Q: What does DFT-r2SCAN give for Si3BAs5 (space group #12)?
A: The density is 3.94 g/cm³, the energy relative to competing phases is 89 meV/atom and the crystal binding energy relative to isolated atoms is 3.88 eV per atom.